Crystal; Method; Remark; Result
monoclinic ScAl3N4(010) [wurtzite (11-20)] contacted by hexagonal Cr2AlC(0001); r²SCAN+rVV10 with HSE06 band edges; this method failed a lab check: a barrier's change between two metals on one substrate; "electron barrier 2.63 eV; hole barrier 2.41 eV"
interface between Pd(001) and SrO-terminated SrTiO3(001); r²SCAN+rVV10 with HSE06 band edges; -; electron barrier 1.50 eV
half-Heusler YPtSb(110) contacted by tetragonal Pt3Ge(112); r²SCAN+rVV10 with HSE06 band edges; this method failed a lab check: a barrier's change between two metals on one substrate; "electron barrier 0.704 eV; hole barrier -0.0612 eV"
interface between Rh(001) and CaF2(111); r²SCAN+rVV10 with HSE06 band edges; -; electron barrier 4.35 eV
V3Si–Ga2AsP(001) interface; r²SCAN with HSE06 band edges; "this method failed a lab check: a barrier's change between two contacts on one III–V crystal; this method failed a lab check: a barrier's change between two nitrides or other such compounds on Si or Ge"; "electron barrier 1.12 eV; hole barrier 0.689 eV"
HfGe2–SiGe(110) interface; r²SCAN with HSE06 band edges; -; "electron barrier 0.771 eV; hole barrier 0.263 eV"
interface between Cu(111) and KCl(001); r²SCAN+rVV10 with HSE06 band edges; -; electron barrier 2.83 eV
interface between Ag(111) and Ta2O5(110); r²SCAN+rVV10 with HSE06 band edges; -; electron barrier 1.98 eV
Y(0001) on SrF2(111) (fluorite structure); r²SCAN+rVV10 with HSE06 band edges; -; electron barrier 1.58 eV
orthorhombic Ca3VN3(001) contacted by hcp Er(10-11); r²SCAN+rVV10 with HSE06 band edges; "this method failed a lab check: a barrier's change between two metals on one substrate; 4f levels left out"; "electron barrier 0.457 eV; hole barrier 1.45 eV"
orthorhombic Sr2In2O5(100) contacted by tetragonal Pt2Si(100); r²SCAN+rVV10 with HSE06 band edges; this method failed a lab check: a barrier's change between two metals on one substrate; "electron barrier 0.987 eV; hole barrier 1.31 eV"
P63/mmc TaS2(0001) on Fm-3m LiF(100); r²SCAN+rVV10 with HSE06 band edges; this method failed a lab check: a barrier's change between two metals on one substrate; "electron barrier 8.82 eV; hole barrier 3.03 eV"
trigonal CaMg2Bi2(0001) contacted by orthorhombic Cu2SnTe3(101); r²SCAN+rVV10 with HSE06 band edges; this method failed a lab check: a barrier's change between two metals on one substrate; electron barrier 0.760 eV
AuIn2(111)/monolayer WSe2 junction; r²SCAN+rVV10 with HSE06 band edges; this method failed a lab check: a barrier's change between two contacts, against spectra; "electron barrier 0.760 eV; hole barrier 0.989 eV"
triclinic CaGe2O5(10-1) contacted by tetragonal Nb5Te4(110); r²SCAN+rVV10 with HSE06 band edges; this method failed a lab check: a barrier's change between two metals on one substrate; "electron barrier 0.222 eV; hole barrier 4.45 eV"
Pm-3m TmIn3(100) on Fd-3m C(111), fit 3; r²SCAN+rVV10 with HSE06 band edges; "this method failed a lab check: a barrier's change between two metals on one substrate; 4f levels left out"; "electron barrier 4.23 eV; hole barrier 1.08 eV"